According to LDA, the (110) facet of AuCuHfTi (P4mm, #99) (9.3 Å thick layer) has a density of states within about 0.2 eV of the Fermi level of 0.752 states/eV per atom.
According to HISS, the (100) facet of Ga2ScZn2 (I4/mmm, #139) (7.8 Å thick layer) (remark: doubtful) has a density of states within about 0.2 eV of the Fermi level of 0.361 states/eV per atom.
According to r2SCAN, the (11-20) surface of AgCu6 (R-3) (6.8 Å film) has a density of states within about 0.2 eV of the Fermi level of 0.330 states/eV per atom.
At the r2SCAN level, the (11-20) facet of C2GeV4Zn (P-6m2, #187) (5.9 Å thick layer) shows a density of states within about 0.2 eV of the Fermi level of 0.759 states/eV per atom.